Compound & Symmetry & Case & Theory & Remark & Ionization energy [eV] \\
\hline
MoSSe & - & P on the S site in a sheet, 1 of 12 replaced & HSE06 & doubtful & 6.34 \\
rhombohedral YLuO₃ (112̄0) & R3c & 8.5 Å slab & r2SCAN+D3(BJ) & - & 5.79 \\
tetragonal KLiZnTe₂ (100) & I4̄m2 & 13.0 Å slab & r2SCAN+D3(BJ)-ATM & - & 4.42 \\
monoclinic Ga₃P₂As (010) & Cc & 11.7 Å slab & LDA & - & 5.35 \\
orthorhombic ordered Cd₀.₆Hg₀.₄Te (100) & Imm2 & 6.9 Å slab & PBEsol & - & 5.08 \\
monoclinic ordered GeS₀.₅Te₀.₅ (100) & P2₁/m & 5.8 Å slab & TASK & doubtful: the cell's symmetry or starting geometry may have kept it from a lower structure & 4.23 \\
ZrTiO4 & I41md & (110) surface, 7.1 Å film & PBEsol & - & 7.49 \\
monoclinic NiS₂ & P2₁/c & 2D form, 1 layer thick & vdW-DF3-opt2 & - & 5.53 \\
trigonal RbScGeBr₆ (112̄0) & P312 & 7.0 Å slab & HSE06 & - & 7.14 \\
monoclinic Cs₂NbBr₂I₄ (110) & C2/m & 13.6 Å slab & TASK & - & 3.64 \\
Cd2Zn3Se5 & I-4m2 & (100) surface, 6.1 Å film & LDA & - & 5.66 \\
tetragonal NaMg₂AlSe₄ (100) & I4̄2m & 12.6 Å slab & PBEsol & - & 5.77 \\